Computed values

a mean-field microkinetic model on r2SCAN+rVV10//rev-vdW-DF2 (worse than guessing on published processes) run on thermal ALD of ZrAl3 on Al-terminated D023-ZrAl3(110) from Zr(N(CH3)2)4, then Al(CH3)3, then H2, doses: 10 Pa for 2 s then 100 Pa for 10 s then 100 Pa for 10 s, with 5 s purges (remark: this model missed its lab check; growth from the precursor alone may be false; the model has no sink for the precursor's carbon, so any that stays limits growth; saturation is unsure, as dense layers rebuild the surface; unlimited, CVD-like growth from an endless supply of gas, with solid ZrC favoured; the amount may depend on the film's assumed reach; the co-reactant alone keeps depositing its own metal; the precursor alone deposits more if its residues can form a compound) finished: net growth per cycle (GPC) of Al at 400 °C = 180 atoms/nm², net growth per cycle (GPC) of Zr at 400 °C = 43 atoms/nm²
a mean-field microkinetic model on RPBE//rev-vdW-DF2 (worse than guessing on published processes) run on thermal ALD of NiAl on Al-terminated NiAl(100) from Ni(EtCp)2, then Al(CH3)3, then H2, doses: 10 Pa for 2 s then 100 Pa for 10 s then 100 Pa for 10 s, with 5 s purges (remark: this model missed its lab check; the model has no sink for the precursor's carbon, so any that stays limits growth; no growth of NiAl; that may be false, as this functional puts deposition too far uphill) finished: net growth per cycle (GPC) of Al at 100 °C = 0.00 atoms/nm², net growth per cycle (GPC) of Ni at 100 °C = 0.00 atoms/nm²
a mean-field microkinetic model on optB88-vdW//rev-vdW-DF2 (worse than guessing on published processes) run on thermal ALD of RuAl on Al/Ru-terminated RuAl(110) from Ru(chd)(CO)3, then AlH3(N(CH3)3), doses: 10 Pa for 2 s then 100 Pa for 10 s, with 5 s purges, chd: 1,3-cyclohexadiene (remark: this model missed its lab check; growth from the precursor alone may be false; the model has no sink for the precursor's carbon, so any that stays limits growth; the cycles deposit an excess of the co-reactant's metal, with solid C favoured; the co-reactant alone keeps depositing its own metal) finished: net growth per cycle (GPC) of Al at 400 °C = 1.1e+07 atoms/nm², net growth per cycle (GPC) of Ru at 400 °C = 0.00 atoms/nm²
a mean-field microkinetic model on r2SCAN+rVV10//rev-vdW-DF2 (worse than guessing on published processes) run on thermal ALD of Ni2Al3 on Al-terminated Ni2Al3(10-11) from Ni(Me-amd)2, then AlCl3, then H2, doses: 10 Pa for 2 s then 100 Pa for 10 s then 100 Pa for 10 s, with 5 s purges, Me-amd: N,N'-dimethylacetamidinate (remark: this model missed its lab check; growth from the precursor alone may be false; the precursor already loosens a ligand as it lands; the model has no sink for the precursor's carbon, so any that stays limits growth; saturation is unsure, as dense layers rebuild the surface; no growth of Ni2Al3, with solid C favoured; that may be false, as this functional puts deposition too far uphill) finished: net growth per cycle (GPC) of Al at 200 °C = 0.00 atoms/nm², net growth per cycle (GPC) of Ni at 200 °C = 0.00 atoms/nm²
a mean-field microkinetic model on r2SCAN+rVV10//rev-vdW-DF2 (worse than guessing on published processes) run on thermal ALD of CuAl2 on Al/Cu-terminated θ-CuAl2(101) from Cu(dmap)2, then Al(CH3)3, then H2, doses: 10 Pa for 2 s then 100 Pa for 10 s then 100 Pa for 10 s, with 5 s purges, dmap: 1-dimethylamino-2-propoxide (remark: this model missed its lab check; the precursor already loosens a ligand as it lands; the model has no sink for the precursor's carbon, so any that stays limits growth; saturation is unsure, as dense layers rebuild the surface; no growth of CuAl2, with solid Al2O3 favoured; that may be false, as this functional puts deposition too far uphill; the co-reactant alone keeps depositing its own metal; a gap in growth may be false, as a full layer can jam in the model) finished: net growth per cycle (GPC) of Al at 300 °C = -0.0058 atoms/nm², net growth per cycle (GPC) of Cu at 300 °C = 0.00 atoms/nm²